Calculated properties

Compound; Space group; System; Method; Remark; Result
amorphous InGaZnO4 with 6.9 OH per nm²; -; Cl atom (bonded to Zn, and to Zn of the surface) of intact adsorbed ZnCl2, coverage 0.86 per nm²; r²SCAN on r²SCAN+rVV10 geometries; "one small patch, and a learned potential made the glass; the surface is metastable, as it has a lower form; a bond of the surface opens"; "net Bader charge of the chlorine atom in the ground state -0.62 e; q_Bader(Cl) with the core hole (hole charge included) 0.06 e; Bader electrons gained by the adsorbate upon core-hole creation (overestimates the charge transfer) 0.26"
pristine (010) facet of Pnma NiSi (smallest lattice constant b); -; "Cl atom (in C2H6ClSi; bonded to Si, and to Ni of the surface) of reacted SiMe2Cl2 (split into C2H6ClSi (on Ni and Si) and Cl (on Si)), θ = 0.89 nm⁻²"; r²SCAN on r²SCAN+rVV10 geometries; "the thin slab distorts; the surface is metastable, as it has a lower form; other products may be lower"; "net Bader charge of the chlorine atom in the ground state -0.72 e; q_Bader(Cl) with the core hole (hole charge included) -0.07 e; Bader electrons gained by the adsorbate upon core-hole creation (overestimates the charge transfer) 0.71"
pristine NiAl(110); -; Cl atom (bonded to Al) of intact adsorbed AlCl3, θ = 1.08 nm⁻²; r²SCAN on r²SCAN+rVV10 geometries; -; "net Bader charge of the chlorine atom in the ground state -0.81 e; q_Bader(Cl) with the core hole (hole charge included) -0.04 e; Bader electrons gained by the adsorbate upon core-hole creation (overestimates the charge transfer) 0.48"
bare hexagonal La2O3(0001) surface; -; "Cl atom (in Cl3Hf; bonded to Hf, and to 2 La of the surface) of the adsorbed product of the step HfCl4 → HfCl3* + Cl*, θ = 0.83 nm⁻²"; r²SCAN on r²SCAN+rVV10 geometries; the product may have lower forms; net Bader charge of the chlorine atom in the ground state -0.75 e
a-SiO2 (4.1 OH/nm²); -; "Cl atom (in ClH2OSi; bonded to Si; accepting an H bond from O) of the adsorbed product of the step O-SiHCl2* + H2O → O-SiHCl(OH)* + HCl (earlier: SiHCl3 binds at O-H and loses Cl as HCl), θ = 0.69 nm⁻²"; r²SCAN on r²SCAN+rVV10 geometries; "one small patch, and a learned potential made the glass; the surface is metastable, as it has a lower form; the product may have lower forms"; "net Bader charge of the chlorine atom in the ground state -0.75 e; q_Bader(Cl) with the core hole (hole charge included) 0.04 e; Bader electrons gained by the adsorbate upon core-hole creation (overestimates the charge transfer) 0.11"
bare α-Al2O3 (0001) substrate; -; Cl atom (bonded to Al of the surface) of the adsorbed product of the step HfCl4 → HfCl3* + Cl*, θ = 0.73 nm⁻²; r²SCAN on r²SCAN+rVV10 geometries; the product may have lower forms; "net Bader charge of the chlorine atom in the ground state -0.83 e; q_Bader(Cl) with the core hole (hole charge included) 0.04 e; Bader electrons gained by the adsorbate upon core-hole creation (overestimates the charge transfer) 0.14"
bare CoSi2(111), ending in a Si-Co-Si trilayer; -; "Cl atom (bonded to Ti, and to Si of the surface; one of 2 alike) of intact adsorbed TiCl4, coverage 0.91 per nm²"; r²SCAN on r²SCAN+rVV10 geometries; at best metastable, as a reacted form is lower; "net Bader charge of the chlorine atom in the ground state -0.68 e; q_Bader(Cl) with the core hole (hole charge included) -0.08 e; Bader electrons gained by the adsorbate upon core-hole creation (overestimates the charge transfer) 0.52"
bare Ru(0001); -; "Cl atom (bonded to 3 Ru of the surface; one of 3 alike) of reacted GeCl4 (split into ClGe (on Ru) and 3 × Cl (on Ru)), coverage 0.99 per nm²"; r²SCAN on r²SCAN+rVV10 geometries; other products may be lower; "net Bader charge of the chlorine atom in the ground state -0.46 e; q_Bader(Cl) with the core hole (hole charge included) -0.02 e; Bader electrons gained by the adsorbate upon core-hole creation (overestimates the charge transfer) 0.64; highest minus lowest initial-state Cl 2p3/2 core-level shift (CLS) among like atoms 0.08 eV"
clean Al(111) surface; -; Cl atom (bonded to Al of the surface) of the adsorbed product of the step MoO2Cl2 → MoO2Cl* + Cl*, θ = 0.91 nm⁻²; r²SCAN on r²SCAN+rVV10 geometries; "not fully relaxed in its magnetic state; the product may have lower forms"; "net Bader charge of the chlorine atom in the ground state -0.81 e; q_Bader(Cl) with the core hole (hole charge included) -0.10 e; Bader electrons gained by the adsorbate upon core-hole creation (overestimates the charge transfer) 0.49"
CuAl2; I4/mcm; Cl trapped at a vacancy of Al, Cl next to 4 Al and 2 Cu; r²SCAN; -; "Bader charge on Cl -1.06 e; chlorine atomic volume V from Bader partitioning 21.3 Å3"
RuAl; Pm-3m; Cl migration by the interstitial mechanism, at the highest saddle for diffusion in three dimensions, Cl next to 3 Al and 2 Ru; r²SCAN; -; "Bader charge on Cl -1.07 e; chlorine atomic volume V from Bader partitioning 14.7 Å3"
bare anatase TiO2(101); -; Cl atom (bonded to Ti of the surface) of reacted MoOCl4 (split into Cl3MoO (on O and Ti) and Cl (on Ti)), coverage 0.86 per nm²; r²SCAN on r²SCAN+rVV10 geometries; other products may be lower; "net Bader charge of the chlorine atom in the ground state -0.56 e; q_Bader(Cl) with the core hole (hole charge included) 0.07 e; Bader electrons gained by the adsorbate upon core-hole creation (overestimates the charge transfer) 0.27"
clean Cu(111) surface; -; "Cl atom (in Cl3MoO; bonded to Mo, and to Cu of the surface) of reacted MoOCl4 (split into Cl3MoO (on Cu) and Cl (on Cu)), θ = 1.14 nm⁻²"; r²SCAN on r²SCAN+rVV10 geometries; other products may be lower; "net Bader charge of the chlorine atom in the ground state -0.52 e; q_Bader(Cl) with the core hole (hole charge included) -0.01 e; Bader electrons gained by the adsorbate upon core-hole creation (overestimates the charge transfer) 0.70"
hydroxylated monoclinic ZrO2(-111), with 4.5 bridging OH per nm²; -; "Cl atom (in Cl3Hf; bonded to Hf) of the adsorbed product of the step O-H* + HfCl4 → O-HfCl3* + HCl, coverage 0.75 per nm²"; r²SCAN on r²SCAN+rVV10 geometries; the product may have lower forms; "net Bader charge of the chlorine atom in the ground state -0.66 e; q_Bader(Cl) with the core hole (hole charge included) 0.09 e; Bader electrons gained by the adsorbate upon core-hole creation (overestimates the charge transfer) 0.23"
Cl-terminated Si(100)-(2×1) (one Cl per dimer atom); -; "surface Cl atom (bonded to Sn of the adsorbate; 2.9 Å above the adsorbate-free surface's top heavy atom) beside reacted Sn(NMe2)4 (split into C4H12Cl2N2Sn (with Cl2 from the slab, with no bond to the surface) and 2 × C2H6N (on Si)), θ = 0.85 nm⁻²"; r²SCAN on r²SCAN+rVV10 geometries; other products may be lower; "net Bader charge of the chlorine atom in the ground state -0.63 e; q_Bader(Cl) with the core hole (hole charge included) 0.05 e"
clean m-HfO2(-111); -; Cl atom (bonded to Zr, and to 2 Hf of the surface) of intact adsorbed ZrCl4, θ = 0.76 nm⁻²; r²SCAN on r²SCAN+rVV10 geometries; partly dissociated, with a bond stretched by over 18%; "net Bader charge of the chlorine atom in the ground state -0.73 e; q_Bader(Cl) with the core hole (hole charge included) 0.00 e; Bader electrons gained by the adsorbate upon core-hole creation (overestimates the charge transfer) 0.20"